Calculated properties

| formula | space group | system | method | remark | defect formation enthalpy ΔHf [eV] |
|---|---|---|---|---|---|
| ordered Si0.5Ge0.5 | Cm | neutral Si-site vacancy (V_Si) (next to 1 Ge and 3 Si), 36-atom supercell, Ge-rich conditions | SevenNet-l3i5 (machine-learned potential) | - | 1.7 |
| ordered Ge0.75Si0.25 | R-3m | neutral Li at an interstitial site (Li_i), 32-atom supercell, Ge-rich conditions | SevenNet-l3i5 (machine-learned potential) | - | -0.2 |
| ordered MgSe0.75Te0.25 | P3m1 | neutral Se-site vacancy (V_Se) (site 2 of 3), 32-atom cell, chemical potentials of the pure elements | PET-OMAD-S (machine-learned potential) | - | 3.9 |
| Hf6AlSiC4 | P-6m2 | neutral Si interstitial, 36-atom cell, from the pure elements | DFT (PBEsol) | doubtful: it includes the strain energy of another functional's geometry | -0.3 |
| La5YO9 | R3 | neutral O-site vacancy (V_O) (site 5 of 5), 30-atom cell, chemical potentials of the pure elements | MACE-MPA-0 (machine-learned potential) | - | 5.9 |
| ordered Ga0.75Al0.25P0.75As0.25 | R3m | neutral P on the As site (P_As), 32-atom cell, chemical potentials of the pure elements | DFT (PBEsol) | - | -0.3 |
| Sn3Si8Ge | P31m | neutral Si vacancy (next to 1 Ge and 3 Sn), 36-atom cell, from the pure elements | r2SCAN meta-GGA | - | 1.2 |
| Al6P2AsSb3 | Pmm2 | neutral Al-site vacancy (V_Al) (site 1 of 6), 24-atom cell, chemical potentials of the pure elements | DFT (PBE) | doubtful: it includes the strain energy of another functional's geometry | 4.1 |
| calcium fluoride | Fm-3m | neutral Ca interstitial (Ca_i), 24-atom supercell, F-rich conditions | DFT (PBEsol) | doubtful: it includes the strain energy of another functional's geometry | 15.6 |
| Ti5Si3 | P63/mcm | neutral Ti interstitial, 32-atom cell, Si-rich | DFT (PBEsol) | - | 3.8 |
| ordered Al0.5In0.5N | R3m | neutral N-site vacancy (V_N) (next to 1 Al and 3 In), 28-atom cell, chemical potentials of the pure elements | DFT (PBEsol) | - | 1.8 |
| RuIrO4 | P-42_1m | neutral Ru on the Ir site (Ru_Ir), 24-atom cell, chemical potentials of the pure elements | DFT (PBEsol) | - | -0.8 |